First-principles data

DFT (r2SCAN) gives Ag3ZnFe3F14 (R-3m) a B0 of 70 GPa.